Calculated properties

Task: estimate the PET-MAD-S 1.6 (machine-learned potential) result for a two-dimensional structure of HfZr₂SeS₅ (remark: doubtful: the cell and its end members may not have kept one structure).
Answer: enthalpy of mixing from the two-dimensional end members Hf₃SeS₅ and Zr₃SeS₅ of the same structure type -0.324 meV atom⁻¹